DFT results

Formula	System	Functional	Shortest nickel-ruthenium distance [Å]	Q_Bader of solute Ni [e]	GB expansion along the plane normal, referenced to the clean GB [Å]
Ni at the Σ7 (21-30)[0001] STGB in hcp Ru	taking the place of ruthenium atoms, 1.64 solute atoms per square nanometre	DFT-r2SCAN	2.35	-0.02	-0.09